First-principles data

formula, space group, method, remark, formation energy [eV atom⁻¹]
B7N4P3, Cm, PBEsol+D3, doubtful: it includes the strain energy of another functional's geometry, -0.49
rhombohedral zinc hexafluorostannate, R-3, PET-MAD-S 1.6+D3(BJ) (machine-learned potential), -, -2.72
monoclinic Na3InSb2 (sodium indium antimonide), P21/c, PBEsol, -, -0.37
ZrNbGa, P4/nmm, PBEsol, -, -0.47